Simulation summary

Q: What does r²SCAN+rVV10 give for the band of the rock of SiH3 bonded to Ge (4 modes per cell) at the reacting site after the step Si2H6(g) → SiH3* + SiH3* (at neighbouring atoms of two dimers in one row (bare Ge and bare Ge)) on otherwise hydrogen-saturated 2×1 silicon (001) surface (cell area 2.4 nm²) (remark: the product may have lower forms)?
A: The harmonic wavenumber of the band's lowest mode is 507 cm-1 and the harmonic wavenumber of the band's highest mode is 523 cm-1.

Task: estimate the r²SCAN+rVV10 result for the band of the umbrella of CH3 bonded to N (mixed with the antisymmetric deformation of CH3 bonded to N; 4 modes per cell) at the reacting site before the step O-H* + O-Hf(NEtMe)3* → (O)2Hf(NEtMe)2* + HNEtMe (earlier: Hf(NEtMe)4 binds at O-H and loses NEtMe as HNEtMe) on a-SiO2 surface at a coverage of 4.1 OH/nm² (cell area 1.5 nm²) (remark: such values missed their lab check in r2SCAN+rVV10; one small patch, and a learned potential made the glass).
Answer: harmonic wavenumber of the band's lowest mode 1440 cm-1 and harmonic wavenumber of the band's highest mode 1451 cm-1